MS-B86bl run on Mg4ScTi3Rh4Pt4 [P-42m] (remark: doubtful: it includes the strain energy of another functional's geometry) finished: ΔH_mix relative to MgScRhPt (P-42m) and MgTiRhPt (P-42m) = -5.817 meV per atom